{"formula": "H-covered diamond(001)-2×1", "case": "neutral Sn atom on C's site, 1.01 nm² cell", "xc": "ωB97M-V//r2SCAN+rVV10", "remark": "r2SCAN+rVV10 missed its lab check; includes a rearrangement of the surface", "segregation energy from the ninth atomic layer to the top atomic layer (negative if favourable) [eV]": -9.64, "segregation energy from the ninth atomic layer to the second atomic layer (negative if favourable) [eV]": -6.41, "segregation energy from the ninth atomic layer to the third atomic layer (between the dimer rows) (negative if favourable) [eV]": -3.90, "segregation energy from the ninth atomic layer to the third atomic layer (under a dimer row) (negative if favourable) [eV]": -0.49, "segregation energy from the ninth atomic layer to the fourth atomic layer (between the dimer rows) (negative if favourable) [eV]": -2.33, "segregation energy from the ninth atomic layer to the fourth atomic layer (under a dimer row) (negative if favourable) [eV]": 1.36}
{"formula": "Ge(001) surface with a 2×1 surface unit cell and Cl termination", "case": "neutral Pb atom on Ge's site, cell cross-section 1.28 nm² parallel to the surface", "xc": "r2SCAN+rVV10", "remark": "this method missed its lab check", "segregation energy from the ninth atomic layer to the top atomic layer (negative if favourable) [eV]": -0.20, "segregation energy from the ninth atomic layer to the second atomic layer (negative if favourable) [eV]": -0.16, "segregation energy from the ninth atomic layer to the third atomic layer (between the dimer rows) (negative if favourable) [eV]": -0.23, "segregation energy from the ninth atomic layer to the third atomic layer (under a dimer row) (negative if favourable) [eV]": 0.03, "segregation energy from the ninth atomic layer to the fourth atomic layer (between the dimer rows) (negative if favourable) [eV]": -0.17, "segregation energy from the ninth atomic layer to the fourth atomic layer (under a dimer row) (negative if favourable) [eV]": 0.12}
{"formula": "H-covered Si(001)-2×1, strained by +1.5% in its plane", "case": "neutral N atom on Si's site, cell cross-section 2.44 nm² parallel to the surface", "xc": "RPBE//r2SCAN+rVV10", "remark": "r2SCAN+rVV10 missed its lab check; includes a rearrangement of the surface", "segregation energy from the ninth atomic layer to the top atomic layer (negative if favourable) [eV]": -0.90, "segregation energy from the ninth atomic layer to the third atomic layer (between the dimer rows) (negative if favourable) [eV]": 0.23, "segregation energy from the ninth atomic layer to the third atomic layer (under a dimer row) (negative if favourable) [eV]": -0.52, "segregation energy from the ninth atomic layer to the fourth atomic layer (between the dimer rows) (negative if favourable) [eV]": 0.18, "segregation energy from the ninth atomic layer to the fourth atomic layer (under a dimer row) (negative if favourable) [eV]": -0.24, "segregation energy from the ninth atomic layer to the sixth atomic layer (negative if favourable) [eV]": 0.01}
{"formula": "H-covered Ge(001)-2×1", "case": "neutral Bi atom on Ge's site, 1.28 nm² cell", "xc": "RPBE//r2SCAN+rVV10", "remark": "r2SCAN+rVV10 missed its lab check; includes a rearrangement of the surface", "segregation energy from the ninth atomic layer to the top atomic layer (negative if favourable) [eV]": -0.19}